{"formula": "TiMoC2", "sg": "R-3m", "xc": "r²SCAN", "resistivity times mean free path along worst axis [×10⁻¹⁶ Ω m²]": 15.3}
{"formula": "rhombohedral Sc4MgZnGa2", "sg": "R-3m, rhombohedral", "xc": "r²SCAN", "resistivity times mean free path along worst axis [×10⁻¹⁶ Ω m²]": 23.3}
{"formula": "orthorhombic Ba6Si2Bi", "sg": "Immm, orthorhombic", "xc": "r²SCAN", "resistivity times mean free path along worst axis [×10⁻¹⁶ Ω m²]": 213, "spin polarisation of current [%]": -17}
{"formula": "tetragonal Ti3S", "sg": "I-4, tetragonal", "xc": "r²SCAN", "resistivity times mean free path along worst axis [×10⁻¹⁶ Ω m²]": 34.5}